Computed values

With HSE06 on r²SCAN geometries, we obtain for an In atom (bonded to 5 O; 3.90 Å from the defect) at an O vacancy (charge +2; the missing O was bonded to 3 In; nearest metals In at 2.2 Å, In at 2.4 Å, In at 2.7 Å, Zn at 2.9 Å and In at 3.4 Å) in amorphous oxide of In and Zn in the atomic ratio 5:1 (remark: such values missed their lab check, which had only other elements; a learned potential made the glass) a C_Q (e²qQ/h) of ¹¹⁵In of 222 MHz. Calculations on Pt2Si in I4/mmm with RPBE on rescaled r²SCAN geometries (remark: not checked against measurements) yield an area-normalised bulk conductance in the ballistic limit ([001] direction, 300 K) of 0.970 ×10¹⁵ S/m². Calculations on the Se–N complex (SeSi–NSi) in Si-I (charge 0, spin 1/2, about C3v symmetry, nucleus: Si with 4 Si at 2.35 to 2.37 Å, 3.75 Å from the atom with the most spin, mean of 6 alike) with DD-PBE0 on HSE06 geometries (remark: the cell is far too small for this state; sensitive to the k-mesh) yield an atomic spin population (Voronoi partitioning) of 0.010 electrons. With r²SCAN+rVV10, we obtain for a Zr atom (bonded to 3 N and 5 C, and to 2 O of the surface) of intact adsorbed ZrCp(NMe2)3 on bare (-111) surface of monoclinic HfO2 (coverage 0.76 per nm²) a vertical offset Δz from the highest non-H atom of the pre-adsorption surface of 1.8 Å. Calculations on the reaction Hdmap* → dmap* + H* on Al/Cu-terminated θ-CuAl2(101) (Hdmap: 1-dimethylamino-2-propanol, dmap: 1-dimethylamino-2-propoxide) with r²SCAN+rVV10//rev-vdW-DF2 (remark: not checked against measurements) yield a ΔrE for separately adsorbed species of -1.03 eV. With HSE06, we obtain for Cr on the Ti site (CrTi) in rutile TiO2 in P42/mnm, #136 (charge 0, spin 1, about C2 symmetry, nucleus: Ti with 6 O at 1.85 to 2.09 Å, 3.55 Å from the atom with the most spin, mean of 2 alike) an atomic spin population (Voronoi partitioning) of 0.009 electrons, a site-projected net spin of s character (PAW sphere) of 0.001 electrons, a p-orbital spin population in the atom's PAW sphere of 0.001 electrons and a d-projected spin magnetization within the atom's PAW sphere of 0.008 electrons. With LAK ΔSCF on r²SCAN geometries, we obtain for the nearest metal to an H on metal at an O vacancy holding two H (charge 0) in a-In–Ga–Zn–O with cation ratio In:Ga:Zn = 2:1:1 (remark: not checked against measurements; a learned potential made the glass) an average Zn 2p binding energy shift for 4 sites occupied by Zn, with respect to the Zn average in the defect-free film of 0.36 eV, a minimum Zn 2p core-level shift (CLS) across 4 Zn sites, referenced to the mean Zn binding energy in the defect-free film of 0.20 eV, a Zn 2p binding energy minus its mean over Zn atoms in the defect-free film, highest of 4 sites where the atom in question is Zn of 0.59 eV and a Zn 2p binding energy shift scatter (1σ, 4 sites where the selected atom is Zn) of 0.17 eV. With r²SCAN+rVV10//rev-vdW-DF2, we obtain for the reaction Si3H8* → SiH3SiHSiH3* + H* on Ni/Si-terminated NiSi(111) precovered with 1.9 acac per nm² (1.54 nm² cell, acac: acetylacetonate) (remark: the same calculation in rev-vdW-DF2 missed its lab check on clean surfaces' barriers; the top lies below the separated reactants or products) a reverse barrier height, Eb,rev, from products at infinite separation on the surface of 1.37 eV. With HSE06, we obtain for vanadium (V, which isn't a vacancy) on Si's site in Si2N2O in Cmc21 (charge 0, spin 1/2, about C1 symmetry, nucleus: Si with 1 O at 1.62 Å and 3 N at 1.71 to 1.73 Å, 3.16 Å from the atom with the most spin) an atomic spin population (Voronoi partitioning) of 0.006 electrons, a site-projected net spin of s character (PAW sphere) of 0.002 electrons, a p-orbital spin population in the atom's PAW sphere of 0.003 electrons and a d-projected spin magnetization within the atom's PAW sphere of 0.001 electrons. With rev-vdW-DF2, we obtain for an ordered monolayer of the thiol C11H22S (R-SH → RS* + ½ H2, R = undec-10-enyl) on clean Au(111) single-crystal surface (remark: this kind of calculation missed its lab check; without the metal adatoms that real thiolates bind; without the herringbone reconstruction) a packing density with the lowest energy per molecule among 3.92, 4.58 and 5.49 of 4.58 molecules/nm². With r²SCAN+rVV10 with HSE06 band edges, we obtain for Fe on Bi's site in BiSbTe3 in P2/m (an ordered alloy, with the pure elements as reservoirs) (remark: an unsure finite-size correction; not checked against measurements) an E_form (EF at midgap) of 0.97 eV and a thermodynamically stable charge state at EF = E_VBM + Eg/2 of -1 e. With HSE06, we obtain for a substitutional Hg dopant (HgGe) in diamond-cubic Ge in Fd-3m, #227 (at the measured lattice, charge 0, spin 1, about C3v symmetry, nucleus: Ge with 4 Ge at 2.43 to 2.46 Å, 3.99 Å from the atom with the most spin, mean of 3 alike) (remark: the ground state is unsure; probably depends on the cell's size; sensitive to the k-mesh; the isotropic part lacks core polarization) a principal HFCC A(⁷³Ge), smallest in magnitude of -0.25 MHz, a ⁷³Ge principal hyperfine coupling constant of intermediate magnitude of -0.41 MHz and a largest-magnitude principal value of the ⁷³Ge hyperfine tensor of -1.77 MHz.